First-principles data

Crystal & Space group & Case & Functional & Electron effective mass m* [m0] \\
\hline
ordered Sn0.5Si0.5O2 & P2 & uniaxial [010] strain of +0.75% & DFT (PBE) & 0.52 \\